DFT-PBE run on In4P2AsSb (space group Cm), (010) surface, 10.7 Å film finished: E_vac − E_CBM = 3.92 eV
HSE06@PBE run on sellaite (magnesium fluoride), (100) slab, 4.7 Å thick film finished: E_vac − E_CBM = 2.70 eV
HSE06@PBE run on CaAl2Si2-type BaCd2As2(10-11) slab, 10.4 Å thick film finished: E_vac − E_CBM = 3.82 eV
PBE0@PBE run on InS (space group P-6m2), sheet, 4 layers finished: E_vac − E_CBM = 4.25 eV
DFT-r2SCAN run on MgSiN2 (magnesium silicon nitride) (space group R3m), (11-20) slab, 9.3 Å thick film finished: E_vac − E_CBM = 2.99 eV
optB88-vdW run on ordered Mg0.25Cd0.75O(010) slab (space group Amm2), 13.0 Å thick film finished: E_vac − E_CBM = 5.22 eV
PBE+D3(BJ) run on Li3As (lithium arsenide) (space group P6/mmm), (11-20) slab, 11.3 Å thick film finished: E_vac − E_CBM = 2.97 eV
HSE06@PBE run on H4SnN2F2 (space group C2/m), two-dimensional (2D) nanosheet, 2-layer stack finished: E_vac − E_CBM = 2.00 eV